A slab cut parallel to the (001) plane of MgZrN$_{2}$ (~11 Å thick ({11-20} of the parent hexagonal lattice), outermost Mg replaced by Cd) was studied in HSEsol, where its computed smallest direct gap equals 2.414 eV.
A neutral O interstitial in Ca2Au4AgAl3 [P-4m2] (30-atom cell, from the pure elements) was studied in DFT-r2SCAN, where its formation energy equals -3.57 eV.